Computed values

r2SCAN+U shifted to the HSE06 gap run on farringtonite-type MgCo₂(PO₄)₂ finished: n∞ = 1.64, electronic part of the relative permittivity (εel) = 2.68, index of refraction n for 589 nm light = 1.65, optical anisotropy Δn in the long-wavelength limit = 0.038, 589 nm birefringence = 0.040, Abbe value = 57
r2SCAN+rVV10 run on Ta₂WTe₆ in C2/m, No. 12 finished: average volume per atom = 26.5 Å³ per atom
r2SCAN+rVV10 run on C₁₁H₁₅Cl₂NO₂ in P2₁, No. 4 finished: pressure derivative of the band gap = -146 meV/GPa, calculated hydrostatic deformation potential of the gap (dE_g/dlnV) = 1.56 eV, calculated hydrostatic deformation potential of the lowest direct gap (dE/d ln V) = 1.56 eV, bulk modulus of elasticity = 10.7 GPa
r2SCAN+rVV10 run on ordered Hg₀.₇₅Cd₀.₂₅Te in Pmn2₁, No. 31 finished: bulk-to-shear modulus ratio = 3.34, longitudinal wave velocity = 2.85 km s⁻¹, transverse sound velocity = 1.32 km s⁻¹, mean sound velocity vm = 1.48 km s⁻¹, ΘD = 135 K, κph,min = 0.29 W/(m K)